Simulation summary

SiO2 film on Si3N4, N atom (bonded to 1 H at 1.03 Å and 3 Si at 1.81 to 2.06 Å; 4.8 Å from the defect's centre; 3.2 Å into the amorphous Si3N4 from the interface) at an N vacancy (charge +1; 5.8 Å into the amorphous Si3N4 from the interface) in a stack; PBEsol ΔSCF on HSE06 geometries (remark: atoms' shifts narrowly missed their lab check; one small model of the interface; atoms move off their sites); N 1s binding energy shift relative to the average inside the defect-free amorphous Si3N4 2.30 eV; initial-state (IS) core-level shift ΔEIS of N 1s, with the mean binding energy inside the defect-free amorphous Si3N4 taken as zero 2.45 eV; N 1s CLS, screening part (ref. mean line inside defect-free a-Si3N4) -0.15 eV
ZnS (F-43m, #216), (110) antiphase boundary, after sliding sideways from the ideal structure, under 2% compressive biaxial strain in the plane, repeated every 31 Å; HSE06 on r²SCAN geometries (remark: not checked against measurements); calculated BGN 1.920 eV; ΔEv relative to the perfect crystal 1.300 eV; ΔEc relative to the perfect crystal (positive = higher in energy) -0.620 eV; calculated bandgap of the fault-free crystal 3.386 eV